Q: What does r2SCAN+rVV10 shifted to the HSE06 gap give for RuSe2 in #12?
A: The long-wavelength index of refraction is 4.07, the optical dielectric constant is 16.6, the index of refraction n for 589 nm light is 4.07, the long-wavelength birefringence is 0.766, the double refraction for 589 nm light is 1.299 and the direct absorption onset at α = 1 μm⁻¹ is 1.01 eV.

Q: What does r2SCAN shifted to the HSE06 gap give for Cs2KAlH6 in #225?
A: The long-wavelength index of refraction is 1.80, the optical dielectric constant is 3.23, the index of refraction n for 589 nm light is 1.84, the reciprocal dispersive power is 25, the direct absorption onset at α = 1 μm⁻¹ is 4.90 eV and the calculated absorption edge offset above Eg is 0.95 eV.

Q: What does r2SCAN shifted to the HSE06 gap give for CaSi(BO3)2 in #148?
A: The long-wavelength index of refraction is 1.70, the optical dielectric constant is 2.88, the index of refraction n for 589 nm light is 1.71, the long-wavelength birefringence is 0.060, the double refraction for 589 nm light is 0.062 and the reciprocal dispersive power is 79.

Task: estimate the r2SCAN shifted to the HSE06 gap + spin-orbit coupling result for RbLi3Pa4O12 in #204.
Answer: long-wavelength index of refraction 1.98, optical dielectric constant 3.92, index of refraction n for 589 nm light 2.02, reciprocal dispersive power 37, direct absorption onset at α = 1 μm⁻¹ 4.91 eV and calculated absorption edge offset above Eg 0.37 eV

Task: estimate the r2SCAN+U shifted to the HSE06 gap result for Li3V2O2(PO4)2 in #2.
Answer: long-wavelength index of refraction 1.97, optical dielectric constant 3.88, index of refraction n for 589 nm light 2.29, long-wavelength birefringence 0.516, double refraction for 589 nm light 1.181 and direct absorption onset at α = 1 μm⁻¹ 2.34 eV

Q: What does r2SCAN+rVV10 shifted to the HSE06 gap give for CsMgScSe3 in #11?
A: The long-wavelength index of refraction is 2.23, the optical dielectric constant is 4.97, the index of refraction n for 589 nm light is 2.38, the long-wavelength birefringence is 0.119, the double refraction for 589 nm light is 0.173 and the reciprocal dispersive power is 10.

Q: What does r2SCAN+rVV10 shifted to the HSE06 gap give for SrEuBr4 in P2/m?
A: The long-wavelength index of refraction is 1.73, the optical dielectric constant is 3.00, the index of refraction n for 589 nm light is 1.76, the long-wavelength birefringence is 0.043, the double refraction for 589 nm light is 0.050 and the reciprocal dispersive power is 30.

Task: estimate the r2SCAN shifted to the HSE06 gap result for Y3SbO7 in P-1.
Answer: long-wavelength index of refraction 1.92, optical dielectric constant 3.68, index of refraction n for 589 nm light 1.95, long-wavelength birefringence 0.021, double refraction for 589 nm light 0.022 and reciprocal dispersive power 46

Q: What does r2SCAN+U shifted to the HSE06 gap give for YVF5 in C2/c?
A: The long-wavelength index of refraction is 1.49, the optical dielectric constant is 2.22, the index of refraction n for 589 nm light is 1.50, the long-wavelength birefringence is 0.040, the double refraction for 589 nm light is 0.046 and the reciprocal dispersive power is 55.

Q: What does r2SCAN shifted to the HSE06 gap give for Bi3O4Cl in #123?
A: The long-wavelength index of refraction is 2.34, the optical dielectric constant is 5.47, the index of refraction n for 589 nm light is 2.44, the long-wavelength birefringence is 0.111, the double refraction for 589 nm light is 0.120 and the direct absorption onset at α = 1 μm⁻¹ is 3.16 eV.

Task: estimate the r2SCAN shifted to the HSE06 gap result for LiBa2Fe2N3 in C2/c.
Answer: long-wavelength index of refraction 2.86, optical dielectric constant 8.18, index of refraction n for 589 nm light 3.47, long-wavelength birefringence 0.556, double refraction for 589 nm light 1.137 and direct absorption onset at α = 1 μm⁻¹ 1.62 eV

Task: estimate the r2SCAN+U shifted to the HSE06 gap result for NaMoH2F8 in #66.
Answer: long-wavelength index of refraction 1.51, optical dielectric constant 2.27, index of refraction n for 589 nm light 1.53, long-wavelength birefringence 0.025, double refraction for 589 nm light 0.027 and direct absorption onset at α = 1 μm⁻¹ 5.32 eV

Q: What does r2SCAN+rVV10 shifted to the HSE06 gap give for CsRbK2H4 in #139?
A: The long-wavelength index of refraction is 1.63, the optical dielectric constant is 2.65, the index of refraction n for 589 nm light is 1.68, the long-wavelength birefringence is 0.005, the double refraction for 589 nm light is 0.005 and the reciprocal dispersive power is 16.

Q: What does r2SCAN+rVV10 shifted to the HSE06 gap give for C12H18CdN2O6 in #15?
A: The long-wavelength index of refraction is 1.69, the optical dielectric constant is 2.86, the index of refraction n for 589 nm light is 1.72, the long-wavelength birefringence is 0.221, the double refraction for 589 nm light is 0.263 and the reciprocal dispersive power is 27.

Q: What does r2SCAN+rVV10 shifted to the HSE06 gap give for Tl2AgCuS2 in Ibam?
A: The long-wavelength index of refraction is 3.42, the optical dielectric constant is 11.7, the index of refraction n for 589 nm light is 3.83, the long-wavelength birefringence is 0.326, the double refraction for 589 nm light is 0.357 and the direct absorption onset at α = 1 μm⁻¹ is 1.28 eV.

Task: estimate the r2SCAN+rVV10 shifted to the HSE06 gap result for Na6BaI8 in #225.
Answer: long-wavelength index of refraction 1.87, optical dielectric constant 3.50, index of refraction n for 589 nm light 1.93, reciprocal dispersive power 24, direct absorption onset at α = 1 μm⁻¹ 4.66 eV and calculated absorption edge offset above Eg 0.02 eV